We ran DFT (r2SCAN) on an O atom (bonded to 1 In, 1 Ga and 2 Zn at 1.88 to 2.12 Å) in amorphous indium gallium zinc oxide with an atomic ratio of In:Ga:Zn = 1:1:2 (no defects, quench #2) (remark: such values missed their lab check; a learned potential made the glass) and found that its nuclear quadrupole coupling constant C_Q of ¹⁷O is -2.53 MHz and its EFG tensor asymmetry is 0.55.
When an O atom (bonded to 2 In and 1 Ga; 3.00 Å from the defect) at interstitial H (charge +1; as a hydroxyl; nearest metals Zn at 2.3 Å, Zn at 2.3 Å, In at 2.6 Å, In at 2.9 Å and In at 3.0 Å) in amorphous indium gallium zinc oxide with an atomic ratio of In:Ga:Zn = 3:1:2 is calculated with LAK on r2SCAN geometries (remark: such values missed their lab check; a learned potential made the glass), the nuclear quadrupole coupling constant C_Q of ¹⁷O is 4.65 MHz.